Calculated properties

According to rev-vdW-DF2, CH2CHCH(CH2)O adsorbed on Mo(110) has a d(C_ads–Mo_surf), shortest of 2.20 Å, a d(O_ads–Mo_surf), shortest of 2.15 Å, a length of the longest C-C bond within the adsorbed species of 1.52 Å and a d_C–O of the adsorbed species of 1.53 Å.